DFT results

According to r²SCAN, Mg3MnZn2O6 (P3m1) (P3m1 order with 0% unlike pairs) has a net spin moment of 0.4 μB per atom.